Calculated properties

Calculations on the reaction O-H* + ZrCl4 → O-ZrCl3* + HCl (first ligand exchange) on hydroxylated α-Al2O3(0001) with 15.3 bridging OH/nm² (slab model with a 1.37 nm² lateral cell) with RPBE//r2SCAN+rVV10 (remark: r2SCAN+rVV10 missed its lab check on barriers; other bonds change too) yield a reverse activation barrier measured from the adsorbed final state of 0.97 eV.

With DFT-r2SCAN, we obtain for an O vacancy near the amorphous-Al2O3/bixbyite-In2O3(001) interface (0.1 Å into the amorphous Al2O3 from interface 1, total charge +2, reaction: H in the O vacancy + H on a nearby anion → the vacancy + H2) (remark: one path at one site in one model; an end point may not be fully relaxed; may include a change elsewhere in the stack; more than one step, with one saddle converged; the path dips below its end; not checked against measurements) a reverse reaction barrier of 0.27 eV.